Crystal	Symmetry	System	Method	Result
4H-silicon carbide	-	Ag incorporated on the Si sublattice, 4H polytype, charge -1, spin 1, on the hexagonal site of Si, about C3v symmetry, nucleus: Si with 4 C at 1.81 to 1.90 Å, 3.31 Å from the atom with the most spin, mean of 3 alike	DD-PBE0 on HSE06 geometries	net spin on the atom (in its Voronoi cell) 0.006 electrons
MgO	Fm-3m	N on O's site next to a vacancy of O, charge +2, spin 1/2, about C2 symmetry, nucleus: Mg with 5 O at 2.08 to 2.13 Å and 1 N at 2.22 Å, 2.22 Å from the atom with the most spin, mean of 2 alike	HSE	net spin on the atom (in its Voronoi cell) -0.003 electrons; net s spin on the atom (in its PAW sphere) -0.001 electrons; net p spin on the atom (in its PAW sphere) -0.001 electrons
bixbyite In2O3	Ia-3	Co on In's site, charge -1, spin 3/2, on the In site with 6 O at a mean 2.19 Å, about C2 symmetry, nucleus: Co with 6 O at 2.09 to 2.24 Å, part of the defect and with the most spin	HSE	net spin on the atom (in its Voronoi cell) 2.773 electrons; net s spin on the atom (in its PAW sphere) 0.009 electrons; net p spin on the atom (in its PAW sphere) 0.012 electrons; net d spin on the atom (in its PAW sphere) 2.731 electrons
carbon	No. 227	Mg–Sn defect pair (Mg_C–Sn_C), charge -1, spin 1/2, about C1 symmetry, nucleus: C with 4 C at 1.45 to 1.65 Å and 1 Mg at 1.84 Å, 3.07 Å from the atom with the most spin	r²SCAN on HSE06 geometries	net spin on the atom (in its Voronoi cell) 0.009 electrons